Computed values

Task: estimate the CCSD(T)//ωB97X-D3(BJ) result for the gas-phase dissociative ionization e⁻ + AlMe2(dmp) → AlMe(dmp)⁺ + CH3 + 2 e⁻ (dmp: 3-dimethylaminopropyl) (remark: not checked against measurements).
Answer: 0 K thermochemical threshold energy 8.37 eV

Task: estimate the CCSD(T)//ωB97X-D3(BJ) result for the gas-phase dissociative ionization e⁻ + ZnMe(SiMe3) → ZnMe⁺ + SiMe3 + 2 e⁻ (remark: not checked against measurements).
Answer: 0 K thermochemical threshold energy 10.25 eV

Q: What does B2GP-PLYP-D3(BJ)//ωB97X-D3(BJ) give for the gas-phase dissociative ionization e⁻ + AsCl2(hmds) → AsCl(hmds)⁺ + Cl + 2 e⁻ (hmds: bis(trimethylsilyl)amido) (remark: not checked against measurements)?
A: The 0 K thermochemical threshold energy is 9.84 eV.

Q: What does r2SCAN-D4//ωB97X-D3(BJ) give for the gas-phase dissociative electron attachment e⁻ + ScCl2(OtBu) → ScCl(OtBu)⁻ + Cl (remark: not checked against measurements)?
A: The 0 K thermochemical threshold energy is 4.36 eV.

Q: What does B2GP-PLYP-D3(BJ)//ωB97X-D3(BJ) give for the gas-phase dissociative ionization e⁻ + NbF5(SMe2) → NbF4(SMe2) + F⁺ + 2 e⁻ (remark: not checked against measurements)?
A: The 0 K thermochemical threshold energy is 22.75 eV.

Q: What does CCSD(T)//ωB97X-D3(BJ) give for the gas-phase dissociative electron attachment e⁻ + PdCp(allyl) → Pd(allyl)⁻ (rearranged) + Cp (remark: not checked against measurements)?
A: The 0 K thermochemical threshold energy is 2.44 eV.

Q: What does ωB97M-V//ωB97X-D3(BJ) give for the gas-phase dissociative ionization e⁻ + RhCp(NCMe) → Rh(NCMe)⁺ (rearranged) + Cp + 2 e⁻ (NCMe: acetonitrile) (remark: not checked against measurements)?
A: The 0 K thermochemical threshold energy is 9.41 eV.

Q: What does CCSD(T)//ωB97X-D3(BJ) give for the gas-phase ion-pair formation e⁻ + GaMe(Me-amd) → GaMe⁺ + Me-amd⁻ + e⁻ (Me-amd: N,N'-dimethylacetamidinato) (remark: not checked against measurements)?
A: The 0 K thermochemical threshold energy is 8.46 eV.

Q: What does PBE0-D3(BJ)//ωB97X-D3(BJ) give for the gas-phase ion-pair formation e⁻ + Nb(O)HEt2 → NbHEt2⁺ + O⁻ + e⁻ (remark: not checked against measurements)?
A: The 0 K thermochemical threshold energy is 12.37 eV.

Q: What does r2SCAN-D4//ωB97X-D3(BJ) give for the gas-phase dissociative ionization e⁻ + ScCl2(NMe2) → ScCl2⁺ + NMe2 + 2 e⁻ (remark: not checked against measurements)?
A: The 0 K thermochemical threshold energy is 10.76 eV.

Q: What does r2SCAN-D4//ωB97X-D3(BJ) give for the gas-phase dissociative electron attachment e⁻ + Ni(OH)(hfac) → Ni(hfac) + OH⁻ (hfac: hexafluoroacetylacetonato) (remark: not checked against measurements)?
A: The 0 K thermochemical threshold energy is 1.93 eV.

Task: estimate the CCSD(T)//ωB97X-D3(BJ) result for the gas-phase channel e⁻ + AlF3·C4H8O → AlF3 + C4H8O•⁺ + 2 e⁻ (thf: tetrahydrofuran) (remark: not checked against measurements).
Answer: 0 K thermochemical threshold energy 11.08 eV

Q: What does ωB97M-V//ωB97X-D3(BJ) give for the gas-phase dissociative ionization e⁻ + CoEt(CO)4 → Co(CO)4⁺ + C2H5 + 2 e⁻ (remark: not checked against measurements; far from the other functionals; the double hybrid and the other functionals disagree; a ground state's spin is unsure)?
A: The 0 K thermochemical threshold energy is 8.48 eV.

Task: estimate the ωB97M-V//ωB97X-D3(BJ) result for the gas-phase ion-pair formation e⁻ + NiCl2(tmeda) → NiCl(tmeda)⁺ + Cl⁻ + e⁻ (tmeda: tetramethylethylenediamine) (remark: not checked against measurements).
Answer: 0 K thermochemical threshold energy 6.17 eV

Q: What does PBE0-D3(BJ)//ωB97X-D3(BJ) give for the gas-phase dissociative ionization e⁻ + W(CO)4(NCMe) → W(CO)3(NCMe) + CO⁺ + 2 e⁻ (NCMe: acetonitrile) (remark: not checked against measurements)?
A: The 0 K thermochemical threshold energy is 15.96 eV.

Task: estimate the CCSD(T)//ωB97X-D3(BJ) result for the gas-phase dissociative ionization e⁻ + SnCl2(PMe3) → SnCl(PMe3)⁺ + Cl + 2 e⁻ (remark: not checked against measurements).
Answer: 0 K thermochemical threshold energy 9.94 eV

Q: What does PBE0-D3(BJ)//ωB97X-D3(BJ) give for the gas-phase ion-pair formation e⁻ + BMe2(NC4H8) → BMe2⁻ + NC4H8⁺ (rearranged) + e⁻ (ligand: pyrrolidino) (remark: not checked against measurements)?
A: The 0 K thermochemical threshold energy is 10.52 eV.

Q: What does CCSD(T)//ωB97X-D3(BJ) give for the gas-phase dissociative electron attachment e⁻ + SiF2(OSiMe3) → SiF2⁻ + OSiMe3 (remark: not checked against measurements)?
A: The 0 K thermochemical threshold energy is 3.51 eV.

Task: estimate the PBE0-D3(BJ)//ωB97X-D3(BJ) result for the gas-phase dissociative electron attachment e⁻ + Ge(OH)(iPr-amd) → Ge(OH)⁻ + iPr-amd (iPr-amd: N,N'-diisopropylacetamidinato) (remark: not checked against measurements).
Answer: 0 K thermochemical threshold energy 3.01 eV

Q: What does r2SCAN-D4//ωB97X-D3(BJ) give for the gas-phase dissociative ionization e⁻ + RhCp(vtms) → Rh(vtms) + Cp⁺ + 2 e⁻ (vtms: vinyltrimethylsilane) (remark: not checked against measurements)?
A: The 0 K thermochemical threshold energy is 11.83 eV.

Q: What does CCSD(T)//ωB97X-D3(BJ) give for the gas-phase ion-pair formation e⁻ + As(NMe2) → As⁻ + NMe2⁺ (rearranged) + e⁻ (remark: not checked against measurements; a ground state's spin is unsure)?
A: The 0 K thermochemical threshold energy is 7.12 eV.

Task: estimate the r2SCAN-D4//ωB97X-D3(BJ) result for the gas-phase dissociative ionization e⁻ + Si(NMe2)(OMe) → Si(OMe) + NMe2⁺ (rearranged) + 2 e⁻ (remark: not checked against measurements).
Answer: 0 K thermochemical threshold energy 9.72 eV

Task: estimate the PBE0-D3(BJ)//ωB97X-D3(BJ) result for the gas-phase dissociative electron attachment e⁻ + Sn(Me-amd)2 → Sn(Me-amd)⁻ (rearranged) + Me-amd (Me-amd: N,N'-dimethylacetamidinato) (remark: not checked against measurements; a ground state's spin is unsure).
Answer: 0 K thermochemical threshold energy 2.85 eV

Task: estimate the ωB97M-V//ωB97X-D3(BJ) result for the gas-phase dissociative ionization e⁻ + V(NtBu)Br3 → VBr3 + NtBu⁺ (rearranged) + 2 e⁻ (remark: not checked against measurements; the double hybrid and the other functionals disagree).
Answer: 0 K thermochemical threshold energy 9.51 eV